Cl⁻ + AlF2⁺ ion-pair channel of gas-phase AlF2Cl under electron impact | PBE0-D3(BJ)//ωB97X-D3(BJ) (remark: not checked against measurements) | thermochemical threshold at 0 K 10.12 eV
reactant complex of the gas-phase abstraction Ru(Me-amd)2(CO)2 + H → Ru(CH3NC(CH3)NCH2)(Me-amd)(CO)2 + H2, doublet; Me-amd: N,N'-dimethylacetamidinate | ωB97M-V//ωB97X-D3(BJ) (remark: not checked against measurements) | ΔH(298 K) relative to separated reactants 0.5 kJ mol⁻¹
1,3-CHD_ads → cyclo[CH2CHCHCHCHCH]_ads + H_ads on the (321) facet of Mo, chd: 1,3-cyclohexadiene | harmonic transition-state theory on r2SCAN+rVV10//rev-vdW-DF2 (remark: the same calculation in rev-vdW-DF2 missed its lab check on barriers) | log10 k_f(200 °C) in s⁻¹ 8.7 | log10 k_f(300 °C) in s⁻¹ 9.3 | log10 k_f(400 °C) in s⁻¹ 9.8 | log10 of the reverse rate constant in s⁻¹ at 300 °C, per site at unit coverages 3.3 | log10 of the reactive sticking probability at 300 °C 0.0
H at an interstitial site in amorphous In-Zn oxide (In:Zn = 1:3 at. ratio), 153-atom sample no. 3 | DD-PBE0 + transition-state theory with r2SCAN prefactors (remark: a learned potential made the glass; the activation energy is too high, to judge by measurements) | Arrhenius activation energy of the defect diffusivity (q = +1, 100–400 °C) 1.48 eV | log10 of the frequency factor D_0 for diffusion in cm²/s, charge +1, 100–400 °C -1.0
Mg-Mo co-doped wurtzite GaN with 25% Mg and 8.33% Mo on the cation sites, stress-free, one quasi-random Ga32Mg12Mo4N48 cell | r2SCAN (remark: not checked against measurements; the gap is narrow, which makes responses unsure) | square of the thickness-mode electromechanical coupling factor k_t 2.8 %
amorphous Ga-Zn-O with Ga:Zn = 1:2, Ga atom (bonded to 4 O at 1.84 to 1.87 Å), defect-free, quenched sample 1 | LAK on r2SCAN geometries (remark: such values missed their lab check; a learned potential made the glass) | C_Q (e²qQ/h) of ⁷¹Ga 8.7 MHz
the 180° domain wall on (010) in polar orthorhombic (Pca21) ZrO2, with the tetragonal pattern reversed and the polar layers shifted by half a cell, at -3% biaxial strain across the polar axis | LDA on r2SCAN+rVV10 geometries (remark: not checked against measurements; the cell's two walls differ) | domain wall formation energy (DWE) 179.9 mJ/m² | areal energy barrier for the whole domain wall to move by one step, oxygen not leaving its cation tetrahedron 168.4 mJ/m²
a 2-atom Ni cluster on bare InP(110), lowest form found, including any reaction with the surface | rev-vdW-DF2 (remark: the same calculation in r2SCAN+rVV10 missed its lab check; an atom lies within the surface; it reacts with the surface, and a lower structure may well be missing; the program warned about an electronic state) | energy released per atom on forming the adsorbed cluster from free gas-phase atoms (positive if exothermic) 4.60 eV
clean (0001) surface of ruthenium, surface Ru atom (bonded to H and 9 Ru, and to C of the adsorbate; level with the adsorbate-free surface's top heavy atom; one of 4 alike) beside intact adsorbed Mo(C6H6)2, coverage 0.99 per nm² | r2SCAN+rVV10 (remark: partly dissociated, with a bond stretched by over 18%; at best metastable, as a reacted form is lower) | length of the Ru–H bond 2.02 Å | Ru-Ru bond length (min) 2.56 Å | longest Ru–Ru bond length 2.74 Å | bond length between surface Ru and adsorbate C 2.46 Å
interstitial F at the coincidence interface of tetragonal MoSi2(110) with Ta-terminated WC-type TaN(0001), one solute atom per 0.71 nm², matched at 4:9 surface cells, rotated by 0.1°, TaN strained by 2.8% and 2.5% | PBEsol (remark: the same calculation in r2SCAN missed its lab check; an idealized interface, with no sites tried inside the TaN; the conductor would break within itself first) | Rice-Wang embrittlement energy per solute atom, signed negative for embrittlers and positive for cohesion enhancers, solute ending up on the TaN fracture surface -3.68 eV
structurally rearranged fluorine-bearing amorphous HfO2 with 0.8 oxygen atoms per square nanometer each replaced by 2 F, removal of one surface atom as HfF4(g), 1.20 nm² cell | rev-vdW-DF2//r2SCAN+rVV10 (remark: not checked against measurements; an upper bound; one patch of a glass that a learned potential made) | lowest-energy removal cost among the sites examined, any ligands taken off the surface 3.74 eV
amorphous In-Zn-O with In:Zn = 1:5, Zn atom (bonded to 4 O; 2.31 Å from the defect) at an O vacancy (charge 0; the missing O was bonded to 1 In and 4 Zn; nearest metals Zn at 1.7 Å, Zn at 1.7 Å, In at 2.3 Å, Zn at 2.3 Å and Zn at 2.4 Å) | HSE06 on r2SCAN geometries (remark: such values missed their lab check; a learned potential made the glass; it may ionize in a larger cell) | ⁶⁷Zn NMR quadrupolar coupling parameter C_Q 20.2 MHz
gaseous Ge(SH), name: (sulfanyl)germanium | ωB97X-D3(BJ) | vibrational wavenumber in the harmonic approximation (mode 1 out of 3, lowest first) 418 1/cm | vibrational wavenumber in the harmonic approximation (mode 2 out of 3, lowest first) 661 1/cm | vibrational wavenumber in the harmonic approximation (mode 3 out of 3, lowest first) 2710 1/cm
interstitial H in a stack of monoclinic ZrO2(010) between TiN(001) electrodes, 9.2 Å from the electrode's outer plane at interface 2, in the monoclinic ZrO2, 9.2×10¹³ per cm² | HSE06 (remark: one site in one model; the defect moves or rebonds away from this site) | Bader electrons gained by the electrode from the defect -0.32 | shortest bond length of the H atom, to Zr 2.12 Å | Bader charge on H -0.62 e
hydroxylated hexagonal La2O3(0001) (10.0 OH/nm²), N atom (in C4H12HfN2; bonded to 2 C and Hf; one of 2 alike) of the adsorbed product of the step O-H* + O-Hf(NMe2)3* → (O)2Hf(NMe2)2* + HNMe2 (earlier: Hf(NMe2)4 binds at O-H and loses NMe2 as HNMe2), coverage 0.83 per nm² | HSE06 ΔSCF on r2SCAN+rVV10 geometries (remark: its lab check passed, but had no case like this; one of several forms of this termination; the surface is metastable, as it has a lower form; the product may have lower forms; a little less sure, as it converged slowly) | E_B(N 1s) (adsorbate-free surface E_vac = 0, calibrated to one experimental line) 401.01 eV
Cl–Si(100)(2×1) with one Si–Cl bond per dimer atom, Si atom (in SiH3; bonded to 3 H, and to Si of the surface) of reacted Si2H6 (split into ClH3Si (with Cl from the slab, with no bond to the surface) and SiH3 (on Si)), coverage 0.85 per nm² | HSE06 ΔSCF on r2SCAN+rVV10 geometries (remark: its lab check passed, but had no case like this; other products may be lower) | E_B(Si 2p3/2) (adsorbate-free surface E_vac = 0, calibrated to one experimental line) 105.38 eV | Si 2p3/2 binding energy shift relative to the substrate peak 0.31 eV